{"compound": "Ru₄MoHf₅ (101) surface", "space_group": "P4/mmm, No. 123", "system": "6.3 Å thin film", "method": "vdW-DF-C09", "remark": "doubtful: it includes the strain energy of another functional's geometry", "surface energy [J/m^2]": 3.28}